Computed values

Ca2Ir4ZnGa3 [P-4m2], neutral zinc-on-calcium antisite defect, 30-atom cell, from the pure elements by HSE06 (remark: doubtful: it includes the strain energy of another functional's geometry) → formation energy 2.35 eV
Ag12CuIn3 [P4/mmm], neutral oxygen interstitial, 32-atom cell, from the pure elements by HSE06 (remark: doubtful: it includes the strain energy of another functional's geometry) → formation energy 0.09 eV
Sn2Ge5C [Pm], neutral hydrogen interstitial, 32-atom cell, from the pure elements by PBEsol (remark: doubtful: a reported test of magnetic order or of stability may not show what is said of it) → formation energy -0.38 eV
AgAl5 [P4/mmm], neutral aluminum vacancy defect (site 3 of 3), 24-atom cell, Al-rich by OFR2 (remark: doubtful: it includes the strain energy of another functional's geometry) → formation energy 0.60 eV
Nb2VWC3 [R3m], neutral Nb interstitial, 28-atom cell, from the pure elements by r2SCAN (remark: doubtful: a label or description may not fit the structure that was computed) → formation energy 4.23 eV
Nb3Mo3CoAl [R3], neutral niobium vacancy defect, 32-atom cell, from the pure elements by HSE06 (remark: doubtful: it includes the strain energy of another functional's geometry) → formation energy 3.54 eV
Cs2HgF5 [P4/mmm], neutral fluorine vacancy defect (6-fold site), 32-atom cell, from the pure elements by HSE06 (remark: doubtful: it includes the strain energy of another functional's geometry) → formation energy 0.70 eV
ScPt5P [P4/mmm], neutral platinum-on-scandium antisite defect, 28-atom cell, from the pure elements by r2SCAN → formation energy 5.45 eV
Sn4PtS2Se8 [P3m1], neutral selenium vacancy defect (site 7 of 8), 45-atom cell, from the pure elements by GAM (remark: doubtful: it includes the strain energy of another functional's geometry) → formation energy 0.46 eV
MnAu14Ge [Amm2], neutral gold vacancy defect (site 5 of 7), 32-atom cell, from the pure elements by HSE06 (remark: doubtful: it includes the strain energy of another functional's geometry) → formation energy 0.20 eV
PdS [P-3m1], neutral palladium vacancy defect, under +2% of biaxial strain in the (0001) plane, 36-atom cell, Pd-rich by MACE-MPA-0 (machine-learned potential) → formation energy -0.13 eV
In2Ga3Al3Sb8 [P1], neutral oxygen interstitial, 32-atom cell, from the pure elements by r2SCAN → formation energy -2.28 eV
Mg3Zn8Ga [Cm], neutral magnesium vacancy defect (next to 3 Ga, 1 Mg and 12 Zn), 36-atom cell, from the pure elements by PET-OMAD-S (machine-learned potential) → formation energy 1.04 eV
WRu2Zn [Fm-3m], neutral zinc-on-tungsten antisite defect, 32-atom cell, from the pure elements by HSE06 (remark: doubtful: it includes the strain energy of another functional's geometry) → formation energy 1.35 eV
Zr3Ti2Ir3 [P63/mcm], neutral titanium-on-iridium antisite defect, 32-atom cell, from the pure elements by vdW-DF3-opt1 (remark: doubtful: it includes the strain energy of another functional's geometry) → formation energy 2.66 eV
MgAgZn2 [I-4m2], neutral Ag-on-Mg antisite, 32-atom cell, from the pure elements by HSE06 (remark: doubtful: it includes the strain energy of another functional's geometry) → formation energy 0.11 eV